1. interstitial H near the interface of SiO2 on Si0.75Ge0.25(110) strained to Si, 9.5 Å into the Si0.75Ge0.25 from interface 2, bonded to 2 Si at charge +1, bonded to 1 Si at charge -1: DFT-r2SCAN (remark: one site in one model; shallow levels aren't counted) stable charge with the Fermi level at the VBM of Si0.75Ge0.25 1 e, stable charge with the Fermi level at the CBM of Si0.75Ge0.25 -1 e